Within r2SCAN+rVV10 with HSE06 band edges, monolayer GaSe on Nb(110) (remark: the sheet didn't stay whole; this method failed a lab check: a barrier's change between two contacts, against spectra) is found to have an n-type Schottky barrier height of 1.371 eV and a p-type Schottky barrier height of 1.617 eV. Pm-3m LuMg(100) on P-3m1 Ta2C(0001) was studied in r2SCAN+rVV10, where its work of separation per unit area equals 3.20 J/m^2, its smallest cross-interface atomic separation equals 2.91 angstrom and its ΔΦ (LuMg relative to Ta2C) equals -1.82 eV. LaNi3/AlN(000-1) was studied in r2SCAN meta-GGA, where its energy per unit interface area equals 1.20 J/m^2. orthorhombic Sr2PdO3(001) contacted by cubic La(110) was studied in r2SCAN+rVV10 with HSE06 band edges (remark: this method failed a lab check: a barrier's change between two metals on one substrate), where its n-type Schottky barrier height equals 0.35 eV and its p-type Schottky barrier height equals 1.68 eV. Os in Ir at 400 K was studied in r2SCAN meta-GGA, where its Gibbs energy of GB segregation equals -0.075 eV, its ΔE_seg (deepest site) equals -0.106 eV and its ΔV per solute atom equals -0.210 Å³. tetragonal SnO2(100) contacted by hexagonal YGa2(10-11) was studied in r2SCAN+rVV10 with HSE06 band edges (remark: this method failed a lab check: a barrier's change between two metals on one substrate), where its n-type Schottky barrier height equals -0.50 eV and its p-type Schottky barrier height equals 3.35 eV. Hf2Ni/Ge(111) was studied in r2SCAN with HSE06 band edges (remark: this method failed its lab check), where its n-type Schottky barrier height equals 0.50 eV and its p-type Schottky barrier height equals 0.15 eV. a hexagonal MgTe(11-20)/cubic AlSb(110) stack was studied in r2SCAN+rVV10 with HSE06 band edges, where its VBM of MgTe relative to AlSb equals -1.24 eV and its CBM of MgTe relative to AlSb equals 0.32 eV. Within r2SCAN+rVV10, R-3m Sr2NBr(0001) on Fm-3m TbN(100) is found to have a work of separation per unit area of 0.32 J/m^2, a smallest cross-interface atomic separation of 3.06 angstrom and a potential step due to the interface dipole of 0.07 eV. Within r2SCAN+rVV10 with HSE06 band edges, tetragonal BaTe2(112) contacted by orthorhombic AuSn4(010) (remark: this method failed a lab check: a barrier's change between two metals on one substrate) is found to have an n-type Schottky barrier height of 0.74 eV and a p-type Schottky barrier height of 0.34 eV. Within r2SCAN meta-GGA, ZrO2 covered by largely disordered AlBa, interfacial oxygen 2 nm⁻² (remark: a learned potential made the glass) is found to have a Φm,vac (separated metal slab) of 2.527 eV and an unrelaxed interfacial separation energy per unit area of 2.920 J/m^2. Within r2SCAN meta-GGA, Al2O3 covered by PtTi (remark: a learned potential made the glass; this method failed a lab check: effective work function on HfO₂) is found to have a Φm,eff of 3.979 eV. Within r2SCAN+rVV10 with HSE06 band edges, a trigonal La2O2S(0001)/cubic BaTe(100) stack is found to have a VBM of La2O2S relative to BaTe of -1.52 eV and a CBM of La2O2S relative to BaTe of 0.52 eV. face-centered cubic Ag(111)/orthorhombic As2O5(101) was studied in r2SCAN+rVV10 (remark: this method failed a lab check: work of separation), where its work of separation per unit area equals 1.04 J/m^2. Within HSE06 hybrid DFT, a tetragonal AgInSe2(110)/tetragonal CdSnAs2(110) stack (remark: not checked against measurements) is found to have a VBM of AgInSe2 relative to CdSnAs2 of -0.54 eV and a CBM of AgInSe2 relative to CdSnAs2 of 0.16 eV. Within r2SCAN+rVV10, hexagonal La(0001)/rhombohedral NaHF2(01-12) (remark: this method failed a lab check: work of separation) is found to have a work of separation per unit area of 0.39 J/m^2. Hf5Sn3/SiGe(001) was studied in r2SCAN meta-GGA, where its energy per unit interface area equals 0.41 J/m^2. Within r2SCAN+rVV10, orthorhombic Cu2SnTe3(010)/orthorhombic GdAlO3(001) is found to have a smallest cross-interface atomic separation of 2.00 angstrom and a potential step due to the interface dipole of 0.20 eV. cubic NiAl(110)/monoclinic MoO2(10-1) was studied in r2SCAN+rVV10, where its work of separation per unit area equals 1.89 J/m^2, its smallest cross-interface atomic separation equals 1.77 angstrom and its ΔΦ (NiAl relative to MoO2) equals 0.12 eV. Fm-3m Co2MnGe(110) on I4/mmm TiH2(101) was studied in r2SCAN+rVV10, where its work of separation per unit area equals 2.55 J/m^2, its smallest cross-interface atomic separation equals 1.80 angstrom and its ΔΦ (Co2MnGe relative to TiH2) equals 0.55 eV. Within r2SCAN+rVV10 with HSE06 band edges, a tetragonal PrOI(001)/pyrite-type RuTe2(100) stack (remark: 4f levels left out) is found to have a VBM of PrOI relative to RuTe2 of -1.21 eV and a CBM of PrOI relative to RuTe2 of 2.41 eV. AlPSb (Sb content 62.5%)/GaPSb (Sb content 68.75%), pseudomorphic on InP(110) was studied in HSE06 + SOC, where its VBM of AlP0.375Sb0.625 relative to GaP0.3125Sb0.6875 equals -0.529 eV, its theoretical Eg(AlP0.375Sb0.625) equals 1.375 eV and its theoretical Eg(GaP0.3125Sb0.6875) equals 0.833 eV. Within HSE06 + SOC, Hg0.4375Mg0.5625S0.75Te0.25/MgSeTe (Te content 6.25%), pseudomorphic on InP(001) is found to have a CBM of MgSe0.9375Te0.0625 relative to Hg0.4375Mg0.5625S0.75Te0.25 of 1.134 eV, a VBM of Hg0.4375Mg0.5625S0.75Te0.25 relative to MgSe0.9375Te0.0625 of 0.576 eV, a theoretical Eg(Hg0.4375Mg0.5625S0.75Te0.25) of 1.474 eV and a theoretical Eg(MgSe0.9375Te0.0625) of 3.183 eV. β-(Al0.75Ga0.25)2O3/β-(Al0.375Ga0.625)2O3, pseudomorphic on β-(Al0.375Ga0.625)2O3(010) was studied in a dielectric-dependent hybrid + SOC, where its CBM of β-(Al0.375Ga0.625)2O3 relative to β-(Al0.75Ga0.25)2O3 equals -0.731 eV, its theoretical Eg(β-(Al0.75Ga0.25)2O3) equals 6.861 eV and its theoretical Eg(β-(Al0.375Ga0.625)2O3) equals 5.973 eV.